First-principles data

r2SCAN meta-GGA predicts that Y2AuIn (P4/mmm, tetragonal) has a Fermi-level DOS including spin-orbit effects of 0.56 per eV per atom. r2SCAN+rVV10 predicts that CrGeTe6 (C2/m) has a Fermi-level DOS including spin-orbit effects of 0.32 per eV per atom. r2SCAN meta-GGA predicts that Ba2Pt6GaSi (R-3m, rhombohedral) has a Fermi-level DOS including spin-orbit effects of 0.50 per eV per atom. r2SCAN meta-GGA predicts that LiIrB (Fddd, orthorhombic) has a Fermi-level DOS including spin-orbit effects of 0.09 per eV per atom and a spin-orbit-corrected cohesive energy E_coh of 5.28 eV per atom.